Calculated properties

According to r2SCAN meta-GGA, HfTiMnC [P4/mmm] has a volume of 14 Å³/atom.

According to r2SCAN meta-GGA, the zirconium titanium nickel arsenide ZrTi2Ni3As [Pmm2, No. 25] has a volume of 14 Å³/atom.